First-principles data

surface-hydroxylated m-HfO2(-111) (2.3 OH_t and 2.3 OH_br per nm²), Cr atom (in C5CrO5; bonded to 5 C, and to O of the surface) of the adsorbed product of the step Cr(CO)6 → Cr(CO)5* + CO, coverage 0.76 per nm²
functional: PBEsol ΔSCF on r2SCAN+rVV10 geometries
remark: not checked against measurements; the product may have lower forms; less sure for a transition metal in a compound
ΔEB(Cr 2p3/2) relative to Cr bound to 6 C in Cr(CO)6(g): -1.38 eV